Simulation summary

SrScS2 [R-3m] by SCAN → cell volume per atom 21.8 Å³ per atom
tetragonal intermetallic Mn2Fe3Co5 [P4/mmm] by BLYP → net spin moment 0.79 Bohr magnetons per atom
rhombohedral lead magnesium sulfide (PbMgS2) [R-3m], at 1.5 GPa by r2SCAN meta-GGA → cell volume per atom 21.5 Å³ per atom
trigonal Hf6CN2 [P-31m], -0.5% biaxial strain in the (10-10) plane by SevenNet-0 (machine-learned potential) → strain-induced change in total energy 0.713 meV/atom, mean biaxial stress (tension positive) -1.446 GPa
cubic Rn [Fm-3m] by r2SCAN+D4 → harmonic mean of the directional hole effective masses 1.206 mₑ
Pd2Pt6In [Imm2], +0.75% biaxial strain in the (100) plane by DFT (PBEsol) → cell volume per atom 15.3 Å³ per atom
triclinic C4H12I4N2 [P-1], at 9 GPa by HSE06+D3 → theoretical smallest direct gap 2.429 eV, harmonic mean of the directional hole effective masses 1.042 mₑ
CBr4 [I-42m], at 2 GPa by HISS+SOC → theoretical smallest direct gap 4.559 eV, harmonic mean of the directional hole effective masses 1.193 mₑ
BeCu2ZrS4 [Fmm2] by DFT (PBEsol) → cell volume per atom 17.9 Å³ per atom
In2AlGa3Se6 [P-1], P-1 order with 20% unlike pairs by DFT-LDA (remark: doubtful: it includes the strain energy of another functional's geometry) → configurational energy (Cm ordering taken as zero) 7.239 meV/atom
tetragonal intermetallic Nb2VW [P4/mmm] by r2SCAN meta-GGA → theoretical energy band gap 0.00 eV
double perovskite Cs2NaTbCl6 by r2SCANh → largest single-site spin moment (m_max) 5.962 μB